DFT results

Formula; Symmetry; Method; Remark; Result
Sc3Mg2Al; P4/mmm; DFT (r2SCAN); -; "modulus of rigidity 36.1 GPa; modulus of elasticity 90.2 GPa; Poisson's coefficient ν 0.25; crystal density 2.67 g/cm^3; bulk modulus −V(∂P/∂V) 59.5 GPa; universal anisotropy index A^U 4.1"
Zr2Cr3Fe; C2/m; DFT (r2SCAN); -; avg. spin mag. moment per Fe (own + induced) 1.57 μ_B
MnH2I2; C2/m; r2SCAN+U+rVV10 shifted to the HSE06 gap; -; "RI at 589 nm (7° from the c axis) 1.94; b-axis refractive index at 589 nm 2.03; refractive index n for 589 nm light polarised nearly normal to the b–c plane 2.05"
RbScGeCl6; P312; r2SCAN+rVV10; -; mean atomic volume 30.4 A^3/atom
CeVOTe2; C2/m; DFT (r2SCAN); -; "plasma energy 1.25 eV; RMS Fermi velocity 1.47 ×10⁵ m/s; resistivity–mean free path product (ρλ) 59.4 ×10⁻¹⁶ Ω m²; plasma frequency along the direction where it is lowest 0.67 eV; largest principal plasma frequency 1.60 eV; ρ0λ along the best axis 36.7 ×10⁻¹⁶ Ω m²"
Cs3B6H12Se4Br; P63mc; DFT (r2SCAN); -; "zz component of the Cs electric-field-gradient tensor in its principal axis system 3.55 ×10²¹ V/m²; EFG asymmetry parameter η at the Cs site 0.89; abs(CQ) for Cs 0.294 MHz; frequency of the uppermost Cs NQR line 0.058 MHz; zz component of the Br electric-field-gradient tensor in its principal axis system 0.056 ×10²¹ V/m²; EFG asymmetry parameter η at the Br site 0.00"
Y5ScIn3; P-62m; DFT (r2SCAN); -; "saturation magnetization 0.13 T; spin polarization of the density of states at the Fermi level 63 %"
Ba4AlIr2O10; Cmc21; r2SCAN shifted to the HSE06 gap; -; "computed E_onset − Eg 0.02 eV; lowest photon energy with direct absorption coefficient α_dir ≥ 10 μm⁻¹ 1.32 eV; ideal solar cell efficiency for a 0.5 μm thick absorber with direct absorption only 32.4 %"
Cu4PdS4; I-42m; DFT (r2SCAN); -; "wavelength of the dip in reflectivity 480 nm; dip reflectivity R_dip 23 %"
Ti2Co4Al3; P-3m1; DFT (r2SCAN); -; "ħω_p (intraband, unscreened) 2.80 eV; smallest eigenvalue of the unscreened plasma frequency tensor 2.63 eV; position of the lowest plasmon resonance 17.19 eV; solar absorptivity of the opaque material 49 %; fraction of daylight transmitted by a 10-nm-thick film 16 %; energy width ΔE of the hyperbolic window 0.00 eV"
HoPt4In; F-43m; DFT (r2SCAN); -; "absorption cross section per particle volume (C_abs/V) for a small sphere immersed in water, 400 to 700 nm 12 μm²/μm³; absorption cross section per particle volume (C_abs/V) for a small sphere immersed in water, 700 to 1350 nm 4.6 μm²/μm³"
Ba2CrH7; C2/c; DFT (r2SCAN); -; E(VB) − E(VB−1) in the spin channel of the valence-band maximum 0.00 eV
LiVO2(TeO3); P212121; DFT (r2SCAN); -; "convex hull distance ΔE_hull 0.0 meV/atom; E_coh 4.83 eV/atom; crystal density 4.31 g/cm^3; SOC-corrected formation energy -1.980 eV/atom"
Ti3Ni2Au3; P-62m; DFT (r2SCAN); metallic, and in good metals electrons carry most of the heat; "B/G 2.71; longitudinal speed of sound 4.62 km/s; sound velocity vT (shear mode) 2.30 km/s; vm 2.58 km/s; Debye temperature TD 310 K; κph,min 0.84 W m-1 K-1"
Ba3In4Al2; C2/m; DFT (r2SCAN); -; "Ba 5p PDOS per atom integrated over occupied states 6.0; Ba 5p-band center vs. EF (occupied states) -13.84 eV; In 5s PDOS per atom integrated over occupied states 1.2; In 5s-band center vs. EF (occupied states) -5.60 eV; In 5p PDOS per atom integrated over occupied states 2.6; In 5p-band center vs. EF (occupied states) -1.72 eV"
Cs4Cd3F10; I4/mmm; DFT (r2SCAN); -; mean atomic volume 19.2 A^3/atom
Ca4BiSbN; I4mm; r2SCAN+rVV10; -; "interband part of Im ε(ω) at a photon energy of 3 eV 3.1; interband part of Im ε(ω) at a photon energy of 5 eV 8.4"
Ca2Al2O5; Ima2; DFT (r2SCAN); -; "stiffness matrix element C11 238 GPa; stiffness matrix element C12 138 GPa; stiffness matrix element C13 104 GPa; stiffness matrix element C22 276 GPa; stiffness matrix element C23 57.5 GPa; stiffness matrix element C33 285 GPa"
MnSb2O6Se; C2/c; r2SCAN+U; -; "largest local spin moment inside an integration sphere 4.11 μ_B; energy difference E_non-AM − EAM between the most stable non-altermagnetic and altermagnetic orders -1.2 meV per magnetic atom"
CaCr4C4; I4/m; DFT (r2SCAN); -; "wavelength of the dip in reflectivity 400 nm; dip reflectivity R_dip 37 %"
Fe6NiGaN2; Fm-3m; DFT (r2SCAN); -; "zz component of the Fe electric-field-gradient tensor in its principal axis system -4.90 ×10²¹ V/m²; EFG asymmetry parameter η at the Fe site 0.47; zz component of the Ni electric-field-gradient tensor in its principal axis system 0.00 ×10²¹ V/m²; zz component of the Ga electric-field-gradient tensor in its principal axis system 0.00 ×10²¹ V/m²; zz component of the N electric-field-gradient tensor in its principal axis system 0.00 ×10²¹ V/m²"
MgRhAuZn; F-43m; DFT (r2SCAN); -; density of states at the Fermi level with spin-orbit coupling 0.56 per eV per atom
Al2AmS4; Cccm; DFT (r2SCAN); -; "m*h,b 20 m_e; hole effective mass along the c axis 27 m_e; m*h,a 31 m_e"
V4O5F7; P1; hybrid DFT (HSE06); -; "maximum absolute local magnetic moment on V (atomic-sphere integration) 0.76 μ_B; maximum absolute local magnetic moment on O (atomic-sphere integration) 0.13 μ_B"
CrVS4; C2; r2SCAN+rVV10; -; "Bader partial charge averaged over Cr sites 1.38 e; Bader partial charge averaged over V sites 1.63 e; Bader partial charge averaged over S sites -0.75 e"
Ti4Pt2Cu3; P-3m1; DFT (r2SCAN); -; "plasma energy 2.82 eV; RMS Fermi velocity 2.41 ×10⁵ m/s; resistivity–mean free path product (ρλ) 16.5 ×10⁻¹⁶ Ω m²; plasma frequency along the direction where it is lowest 2.02 eV; largest principal plasma frequency 3.14 eV; ρ0λ along the best axis 13.8 ×10⁻¹⁶ Ω m²"
Ga2Te5; Cc; r2SCAN+rVV10 shifted to the HSE06 gap; -; "computed E_onset − Eg 0.11 eV; lowest photon energy with direct absorption coefficient α_dir ≥ 10 μm⁻¹ 1.66 eV; α_dir(589 nm) 24 per μm; ideal solar cell efficiency for a 0.5 μm thick absorber with direct absorption only 29.6 %"
Mn2FeTa6O18; C2/m; r2SCAN+U; -; "zz component of the Fe electric-field-gradient tensor in its principal axis system 16.7 ×10²¹ V/m²; EFG asymmetry parameter η at the Fe site 0.29"
Sr6Sn2NF; Fm-3m; hybrid DFT (HSE06); -; computed band gap 0.32 eV
Ba3Ca12Mg; P4/mmm; DFT (r2SCAN); -; bulk modulus K 15 GPa
MnGaIO6; P-31c; hybrid DFT (HSE06); -; computed band gap 2.91 eV
NiPtGe2; P21/m; DFT (r2SCAN); -; "Bader partial charge averaged over Ni sites -0.06 e; Bader partial charge averaged over Pt sites -0.73 e; Bader partial charge averaged over Ge sites 0.39 e"